DFT results

compound	symmetry	theory	surface energy [J/m²]
(11-20)-oriented Ir3CuGa6 surface	P3m1	DFT-r2SCAN	1.29